Compound, Case, Theory, Remark, Result
clean TiN(100) surface, "ordered monolayer of the alcohol C18H38O (R-OH → RO* + ½ H2, R = octadecyl), 2-molecule cell, 4.48 molecules/nm²", BEEF-vdW on rev-vdW-DF2 geometries, this kind of calculation missed its lab check; such changes were mostly too negative, Φ_coated − Φ_uncoated 0.21 eV
bare AlN(10-10), "ordered monolayer of the phosphonic acid C7H9O3P (R-PO(OH)2 → RPO3H* + H*, R = benzyl, H* on a surface anion), 4.32 molecules per nm², 2 per cell", rev-vdW-DF2, "this kind of calculation missed its lab check; such changes were mostly too negative; protons moved, so the layer isn't quite the equation's product; the molecules pull a cation off the surface, and may etch it", WF shift vs. uncoated substrate (flat-band vacuum-level step) 0.19 eV